Computed values

We ran DFT-r2SCAN on the (111) facet of PrNiH₃ (Cmcm, #63) and found that its γ_surf is 0.91 J/m2.
We ran r2SCAN+rVV10 on the (0001) facet of Rb₂ThB₆O₁₂ (R3̄, #148) and found that its ionisation energy is 6.21 eV.
In experiments on Au (Fm-3m), the work function is 5.1 eV (approximate value). We ran DFT-PBE on the (211) surface of Au (Fm-3m) and found that its electron work function is 5.09 eV.
We ran r2SCAN+rVV10 on PbSnF8 (Cmmm) and found that its calculated minimum direct band gap is 2.92 eV.
When Ac₂BiI₂ (P3̄m1, #164) is calculated with vdW-DF3-opt2, the formation enthalpy is -1.28 eV/atom.
When Bi2Pd2Pt7Te6 (Cm) is calculated with r2SCAN+rVV10, the volumetric mass density is 11.92 g cm⁻³, the E_compound − E_competing phases is 30 meV/atom, the E_coh is 4.54 eV/atom and the density of states at the Fermi energy is 0.44 per eV per atom.
When the (112̄0) facet of RaAuBi (P6̄m2, #187) is calculated with r2SCAN+rVV10, the γ_surf is 0.71 J/m2.
We ran our DFT code (r2SCAN) on GaAs doped to 10^16.4 cm⁻³ with beryllium, grown at 750 °C in 10^−1 bar of hydrogen with the anion chemical potential a fraction 0.5 of the way from the anion-poor to the anion-rich limit, and subsequently annealed at 400 °C (remark: in holes, at the solubility limit) and found that its log10 of the doping limit per cubic centimeter is 20.54.
We ran DFT-r2SCAN on TmScBC₂ (I4mm, #107) and found that its volumetric mass density is 6.44 g cm⁻³, its E_compound − E_competing phases is 25 meV/atom and its density of states at the Fermi energy is 0.37 per eV per atom.
We ran DFT-r2SCAN on PrPS (Pnma, #62) (remark: 4f moments left out) and found that its magnetization M is 0.00 μ_B/atom.
We ran DFT-r2SCAN on K₂La₄Ti₄O₁₅ (P4/mmm, #123) and found that its magnetization M is 0.00 μ_B/atom.
When Al₂TeSe₂ (I4₁md, #109) is calculated with r2SCAN+rVV10, the magnetization M is 0.00 μ_B/atom.
We ran DFT-PBE on CsY₂Ga₆ (P6/mmm, #191) and found that its formation enthalpy is -0.45 eV/atom.
We ran DFT-HSE06 on Zn₂ThGe₄O₁₂ (R3̄, #148) and found that its calculated bandgap energy is 5.23 eV.
When YPt₃S₄ (Pm3̄n, #223) is calculated with r2SCAN+rVV10, the cell volume per atom is 18.2 Å^3/atom.
When TlAlF6 (R-3) is calculated with optB86b-vdW, the formation enthalpy is -2.75 eV/atom.
When ReO3-type CaHfF₆ is calculated with DFT-r2SCAN, the volumetric mass density is 3.59 g cm⁻³, the E_compound − E_competing phases is 26 meV/atom and the E_coh is 5.85 eV/atom.
When as-grown Si:Ga (Ga concentration 10^19.3 cm⁻³, growth at 1200 °C) is calculated with VASP (PBEsol with hybrid band edges), the log10 p (cm^-3) is 19.30, the log₁₀ of the concentration of compensating charges in cm⁻³ is 14.18 and the dopant supersaturation is -0.372 eV.
We ran r2SCAN+rVV10 on the (0001) facet of Ca₂Th₃ (P3̄m1, #164) and found that its γ_surf is 0.61 J/m2.
When Li₄Re₄O₇SF₁₆ (Pm, #6) is calculated with r2SCAN+rVV10, the calculated bandgap energy is 2.00 eV.
When HfO2: monoclinic HfO2 with 4 O added, structure a5d235 is calculated with our DFT code (PBEsol), the energy change from the start is -0.43 eV.
When Nb-doped WSe₂ (10^19 cm⁻³) grown at 1100 °C with an anion share of 0.75 is calculated with VASP (PBEsol with hybrid band edges), the log10 p (cm^-3) is 18.17, the common logarithm of the solubility per cubic centimeter is 20.85 and the dopant supersaturation is -1.07 eV.
When the (0001) surface of SnNbS2 (P-6m2) is calculated with DFT-r2SCAN, the γ_surf is 0.03 J/m2.
Experimentally, CaGaN (phase not stated) has a density of 4.29 g/cm³ (tetragonal). We ran r2SCAN+rVV10 on CaGaN (P4/nmm, #129) and found that its volumetric mass density is 4.37 g cm⁻³, its E_compound − E_competing phases is -9 meV/atom, its E_coh is 4.25 eV/atom and its density of states at the Fermi energy is 0.14 per eV per atom.